With HISS, we obtain for a neutral Ir antisite on the Zr site (IrZr) in tetragonal ZrTaIr₆ (space group P4/mmm) (32-atom cell) a density of electronic states g(E) within roughly 0.4 eV on either side of the Fermi level of 0.347 states/eV per atom.

Calculations on substitutional Re on the Mn site (ReMn) (site 1 of 2) in tetragonal Ti₃Mn₂ (space group P4/mmm) (1 in 16) with BEEF-vdW yield a density of electronic states g(E) within roughly 0.4 eV on either side of the Fermi level of 1.249 states/eV per atom, a spin polarisation in the vicinity of the Fermi level of -20.08 %, a total spin magnetic moment of the cell of 5.713 μB and a highest spin moment of any atom of 1.006 μB.

With r²SCAN, we obtain for orthorhombic RhMoO₅ (space group Pmma) a density of electronic states g(E) within roughly 0.4 eV on either side of the Fermi level of 0.296 states/eV per atom, a spin polarisation in the vicinity of the Fermi level of 14.73 % and a highest spin moment of any atom of 0.301 μB.

With r2SCAN+rVV10, we obtain for Ge substituting for O (site 3 of 9) in Ba2Ru7O18 (space group P-1) (1 in 18) a density of electronic states g(E) within roughly 0.4 eV on either side of the Fermi level of 0.560 states/eV per atom.